Calculated properties

AlAsO₄ (Cmcm, orthorhombic)
functional: GGA-PBEsol
remark: without LO-TO splitting
top zone-centre optical mode: 916 cm-1